{"compound": "SnTa2O6", "space_group": "C2/c", "system": "interstitial hydrogen, in the growth limit that most favours this defect", "method": "r2SCAN with HSE06 band edges", "defect formation energy ΔHD,q (q = +1, EF = EV) [eV]": -0.34, "defect formation energy ΔHD,q (q = -1, EF = EV) [eV]": 4.43}
{"compound": "ordered Mg0.5Hg0.5SiP2", "space_group": "I-4", "system": "antisite silicon on the magnesium sublattice, in the growth limit that most favours this defect", "method": "r2SCAN with HSE06 band edges", "defect formation energy ΔHD,q (q = +2, EF = EV) [eV]": -1.17, "defect formation energy ΔHD,q (q = +1, EF = EV) [eV]": 0.17, "defect formation energy ΔHD,q (q = 0, EF = EV) [eV]": 1.83, "defect formation energy ΔHD,q (q = -1, EF = EV) [eV]": 4.21, "defect formation energy ΔHD,q (q = -2, EF = EV) [eV]": 6.54}
{"compound": "C3A", "space_group": "I4/mmm", "system": "antisite aluminum on the calcium sublattice, Wyck. 2a, frac. coords. 0 0 0, most defect-favoring growth limit", "method": "r2SCAN with HSE06 band edges", "defect formation energy ΔHD,q (q = +1, EF = EV) [eV]": -1.50, "defect formation energy ΔHD,q (q = 0, EF = EV) [eV]": 2.20, "defect formation energy ΔHD,q (q = -1, EF = EV) [eV]": 6.70}
{"compound": "Na2CuH3", "space_group": "Cmce", "system": "Cu on Na's site, site 8f at 0 0.05 0.15, in equilibrium with the phases into which the crystal would decompose", "method": "r2SCAN with HSE06 band edges", "defect formation energy ΔHD,q (q = +2, EF = EV) [eV]": 1.15, "defect formation energy ΔHD,q (q = +1, EF = EV) [eV]": 0.76, "defect formation energy ΔHD,q (q = 0, EF = EV) [eV]": 1.12, "defect formation energy ΔHD,q (q = -1, EF = EV) [eV]": 4.72, "defect formation energy ΔHD,q (q = -2, EF = EV) [eV]": 7.20}
{"compound": "paracelsian-type SrGa2Si2O8", "system": "substitutional phosphorus impurity at the silicon site, site 4e, (x, y, z) = (0.45, 0.7, 0.06), μ limit with the lowest defect E_form", "method": "r2SCAN with HSE06 band edges", "remark": "further charges may be stable", "defect formation energy ΔHD,q (q = +1, EF = EV) [eV]": -3.44, "defect formation energy ΔHD,q (q = 0, EF = EV) [eV]": 1.62, "defect formation energy ΔHD,q (q = -1, EF = EV) [eV]": 7.70}
{"compound": "Ag2MgSiS4", "space_group": "I-4", "system": "interstitial H, in the growth that favours it most", "method": "r2SCAN with HSE06 band edges", "defect formation energy ΔHD,q (q = +1, EF = EV) [eV]": 0.22, "defect formation energy ΔHD,q (q = -1, EF = EV) [eV]": 3.82}
{"compound": "CaCuP", "space_group": "P63/mmc", "system": "P vacancy, in the growth that favours it most", "method": "r2SCAN with HSE06 band edges", "remark": "further charges may be stable", "defect formation energy ΔHD,q (q = +1, EF = EV) [eV]": 1.83, "defect formation energy ΔHD,q (q = 0, EF = EV) [eV]": 2.21}
{"compound": "Ti2Pd2AlSb", "space_group": "I-42d", "system": "interstitial hydrogen, in the growth limit that most favours this defect", "method": "r2SCAN with HSE06 band edges", "defect formation energy ΔHD,q (q = +1, EF = EV) [eV]": 0.53, "defect formation energy ΔHD,q (q = 0, EF = EV) [eV]": 1.37, "defect formation energy ΔHD,q (q = -1, EF = EV) [eV]": 2.23}